Calculated properties

Tb3WB7 (space group Cmcm)
functional: r2SCAN
density of states at the Fermi energy including spin-orbit interaction: 0.14 per eV per atom

KSnP (space group R3m)
functional: r2SCAN+rVV10 shifted to the HSE06 gap
n_o(589 nm): 3.63
real part of the refractive index for E ∥ c at 589 nm: 3.09

La2SbSe (space group P4/mmm)
functional: r2SCAN+rVV10
C11: 110 GPa
C12: 66.6 GPa
C13: 16.7 GPa
C33: 165 GPa
C44: 22.0 GPa
C66: 71.8 GPa

K2F13 (space group P-1)
functional: r2SCAN
m_e* (14° from [100]): 22 mₑ
conduction-band effective mass 16° off the ac-plane normal: 45 mₑ

CaCu4Al8 (space group I4/mmm)
functional: r2SCAN
Cu quadrupolar coupling magnitude: 10.5 MHz
max. NQR freq. (Cu): 5.58 MHz

CaRhAl (space group Pbcm)
functional: r2SCAN
shortest Rh–Al bond length: 2.46 Å
shortest Ca–Rh bond length: 2.94 Å

SrCu2(SeO3)2Cl2 (space group P2_1)
functional: r2SCAN
energy above the hull (EAH): 0.0 meV atom⁻¹
cohesion energy: 3.93 eV atom⁻¹
D_calc: 4.30 g/cc

Ba2Zn2As2O (space group P6_3/mmc)
functional: r2SCAN
m_e*: 0.09 mₑ

Ir2SnSb (space group Pmc2_1)
functional: r2SCAN
imaginary part of the interband dielectric function at 3 eV: 13
imaginary part of the interband dielectric function at 5 eV: 12

ScGeMoO6 (space group P4_2nm)
functional: HSE06
calculated minimum direct energy gap: 2.40 eV

KLu(C2O4)2·4H2O (space group I4_1/a)
functional: r2SCAN+rVV10 shifted to the HSE06 gap
long-wavelength index of refraction: 1.56
ε_∞: 2.44
refractive index n (λ = 589 nm): 1.58
long-wavelength birefringence: 0.005
Δn(589 nm): 0.008
Abbe value: 55

YPd6Ge4 (space group P-6m2)
functional: r2SCAN
volume per atom: 16.3 Å³/atom

CdIrBr6 (space group C2/m)
functional: r2SCAN+rVV10 shifted to the HSE06 gap
refractive index at 589 nm in a direction 22° from the a axis: 1.76
refractive index n along [010] at λ = 589 nm: 1.67
refractive index n for 589 nm light polarised at 42° to the c axis: 2.17

Ca2CoSi (space group R3m)
functional: r2SCAN+rVV10
log-log slope of magnetic moment versus volume: 7.15
bulk modulus B: 31.2 GPa

Rh4Ir (space group I4/m)
functional: r2SCAN
R at λ = 450 nm: 77 %
R at λ = 550 nm: 82 %
R at λ = 633 nm: 81 %
R at λ = 650 nm: 81 %

In8Se (space group I4/mmm)
functional: r2SCAN
CIELAB lightness L*: 92
a* coordinate in CIELAB color space: -1
b* value: 3
chroma C*: 3

Fe8Al2Si (space group C2/m)
functional: r2SCAN
C11: 320 GPa
C12: 77.1 GPa
C13: 59.8 GPa
C22: 258 GPa
C23: 81.4 GPa
C33: 331 GPa

Cs2LiFe(CN)6 (space group Fm-3m)
functional: r2SCAN
shortest C–N bond length: 1.16 Å
shortest Fe–C bond length: 1.91 Å
shortest Li–N bond length: 2.19 Å
shortest Cs–N bond length: 3.75 Å

Cs2SiSeS2 (space group C2/m)
functional: r2SCAN+rVV10
density-of-states mass of conduction electrons: 2.3 mₑ
CB effective density of states at 300 K: 8.9e+19 cm^-3
spacing of the two lowest CBs: 0.27 eV
effective mass (holes): 2.2 mₑ
hole DOS mass m_dh: 2.4 mₑ
valence band effective density of states N_v at 300 K: 9.4e+19 cm^-3

Sr2PtSn3 (space group Cm)
functional: r2SCAN
mean imaginary part of the interband dielectric function from 800 to 2500 nm: 30

Rh4PdB2 (space group Ima2)
functional: r2SCAN
average Bader volume of Rh: 14.5 Å^3
average Bader volume of Pd: 15.0 Å^3
average Bader volume of B: 6.0 Å^3

Sr2CoGe2 (space group C2/m)
functional: r2SCAN
formation energy: -0.42 eV atom⁻¹

ADA (space group I-42d)
functional: r2SCAN+SOC
r2SCAN band gap with spin-orbit coupling: 4.92 eV

Pd2Zn (space group P2/m)
functional: r2SCAN
imaginary part of the interband dielectric function at 3 eV: 10
imaginary part of the interband dielectric function at 5 eV: 5.5

BaSr (space group Cmmm)
functional: r2SCAN
μ_Ba: 0.03 μB

MnPt5 (space group C2/m)
functional: r2SCAN
C44: 65.3 GPa
C55: 82.8 GPa
C66: 82.4 GPa
C15: 23.2 GPa
C25: -24.2 GPa
C35: 10.1 GPa

C30H24N4 (space group P-1)
functional: r2SCAN+rVV10 shifted to the HSE06 gap
long-wavelength index of refraction: 1.94
ε_∞: 3.78
refractive index n (λ = 589 nm): 2.04
long-wavelength birefringence: 0.226
Δn(589 nm): 0.262
energy at which direct absorption first reaches 1 per micrometre: 1.11 eV

HfZr2NiRh2In3 (space group Amm2)
functional: r2SCAN
R at λ = 450 nm: 51 %
R at λ = 550 nm: 55 %
R at λ = 633 nm: 52 %
R at λ = 650 nm: 54 %

SrPd2P3 (space group P2_1/c)
functional: r2SCAN
energy spacing of the two uppermost valence bands: 0.00 eV

Cs4KZn3F12 (space group Im-3m)
functional: r2SCAN
n(Cs 5p) per atom summed over filled states: 5.9
barycentre of the filled part of the Cs 5p band referenced to the Fermi energy: -4.79 eV
n(K 3p) per atom summed over filled states: 6.0
barycentre of the filled part of the K 3p band referenced to the Fermi energy: -10.37 eV
n(Zn 3d) per atom summed over filled states: 9.8
barycentre of the filled part of the Zn 3d band referenced to the Fermi energy: -3.93 eV

Zr2FeNiSb2 (space group I-42d)
functional: r2SCAN
Sb quadrupolar coupling magnitude: 64.0 MHz
max. NQR freq. (Sb): 17.4 MHz

VMnCoGa (space group P-43m)
functional: r2SCAN
average Bader charge of V: 0.84 e
average Bader charge of Mn: -0.14 e
average Bader charge of Co: -0.53 e
average Bader charge of Ga: -0.17 e